{"compound": "BAlSb2", "space_group": "R3m", "system": "(11-20) surface, 4.0 Å film", "method": "LDA", "electron affinity χ [eV]": 4.2}
{"compound": "trigonal zinc germanium nitride", "space_group": "P3m1", "system": "(11-20) surface plane, slab thickness = 9.5 Å", "method": "GGA-PBEsol", "electron affinity χ [eV]": 5.0}
{"compound": "Sr2PbO4-type cadmium stannate", "system": "(010) surface plane, slab thickness = 14.9 Å", "method": "HSE06@PBE", "electron affinity χ [eV]": 5.2}
{"compound": "ordered Mg0.2Zn0.8S", "system": "(11-20) slab, ca. 8 Å thick, in the ordered crystal's own setting", "method": "HSE06@PBE", "electron affinity χ [eV]": 3.3}
{"compound": "orthorhombic Ba3P4", "space_group": "Fdd2", "system": "(010) surface plane, slab thickness = 9.2 Å", "method": "PBE+D4", "electron affinity χ [eV]": 2.0}
{"compound": "monoclinic aluminum niobate", "system": "(100) surface plane, slab thickness = 5.8 Å", "method": "GGA-PBE", "electron affinity χ [eV]": 3.9}
{"compound": "Sc5InN6", "space_group": "C2/m", "system": "(100) surface, 14.3 Å film", "method": "GGA-PBEsol", "electron affinity χ [eV]": 3.3}
{"compound": "In4NP2As", "space_group": "R3m", "system": "(11-20) surface, 4.1 Å film", "method": "GGA-PBE", "electron affinity χ [eV]": 3.8}
{"compound": "cubic lanthanum hexaboride", "space_group": "Pm-3m", "system": "(111) surface plane, slab thickness = 4.8 Å", "method": "PW91", "electron affinity χ [eV]": 3.9}
{"compound": "orthorhombic HfZrTi2O8", "space_group": "Imm2", "system": "(010) surface plane, slab thickness = 10.1 Å", "method": "GGA-PBEsol", "electron affinity χ [eV]": 5.3}
{"compound": "MgZnO2", "space_group": "R-3m", "system": "(11-20) surface, 6.0 Å film", "method": "PBE0@PBE", "electron affinity χ [eV]": 3.2}
{"compound": "GaAl2Sb3", "space_group": "P3m1", "system": "(11-20) surface, 8.7 Å film", "method": "GGA-PBEsol", "electron affinity χ [eV]": 4.2}
{"compound": "2H-tungsten ditelluride", "system": "nanosheet, 2-layer slab", "method": "r2SCAN+rVV10", "electron affinity χ [eV]": 3.7}
{"compound": "rock-salt potassium fluoride", "system": "(110) surface plane, slab thickness = 3.8 Å", "method": "PBE+D3(BJ)", "electron affinity χ [eV]": 1.0}
{"compound": "GeSiO4", "space_group": "Pmn21", "system": "(100) surface, 7.0 Å film", "method": "GGA-PBEsol", "electron affinity χ [eV]": 5.8}
{"compound": "rock-salt sodium chloride", "system": "(001) surface plane, slab thickness = 11.2 Å", "method": "GGA-PBEsol", "electron affinity χ [eV]": 1.7, "measured": "NaCl (Fm-3m): electron affinity 0.5 eV"}